{"formula": "zinc-blende GaAs", "case": "technetium on the gallium site, in its lowest form at each charge", "xc": "HSE06", "isotropic principal value of the elastic dipole (positive if it expands the crystal) (charge +1, Fermi level at the valence band top) [eV]": 0.1}
{"formula": "zinc-blende GaP", "case": "arsenic on the gallium site, in its lowest form at each charge", "xc": "DD-r2SCAN", "remark": "not checked against measurements", "isotropic principal value of the elastic dipole (positive if it expands the crystal) (charge +1, Fermi level at the valence band top) [eV]": 3.6}
{"formula": "rock-salt TiC", "sg": "No. 225", "case": "lithium on the titanium site", "xc": "r²SCAN", "remark": "not checked against measurements", "isotropic principal value of the elastic dipole (positive if it expands the crystal) [eV]": 1.4}